r2SCAN predicts that TmAuSn (space group F-43m, cubic) has a shear modulus μ of 49.8 GPa, a modulus of elasticity of 127 GPa, a ν of 0.28, a calculated density of 11.1 g/cc, a bulk modulus B of 94.7 GPa and a universal elastic anisotropy index of 0.11. r2SCAN predicts that CuMn2S4 (space group Fd-3m, cubic) (remark: metallic, and in good metals electrons carry most of the heat) has a Pugh's ratio B/G of 2.76, a speed of longitudinal sound waves of 5.60 km s⁻¹, a transverse sound velocity of 2.77 km s⁻¹, an average sound speed v_avg of 3.11 km s⁻¹, a Debye characteristic temperature of 358 K and a lower limit of lattice thermal conductivity of 0.93 W/mK. r2SCAN gives Ta3Nb4Pd (space group Pmmm) an EFG V_zz (Pd) of 8.05 ×10²¹ V/m², a Pd quadrupolar asymmetry parameter η_Q of 0.63, a size of the Pd NMR quadrupolar coupling C_Q of 128 MHz and a highest zero-field quadrupole resonance frequency of the Pd nuclei of 36.1 MHz. r2SCAN gives CsNa3TiO4 (space group P-1, triclinic) a stiffness coefficient c11 of 73.1 GPa, a stiffness coefficient c12 of 33.3 GPa, a stiffness coefficient c13 of 34.0 GPa, a stiffness coefficient c22 of 78.2 GPa, a stiffness coefficient c23 of 34.9 GPa and a stiffness coefficient c33 of 85.5 GPa.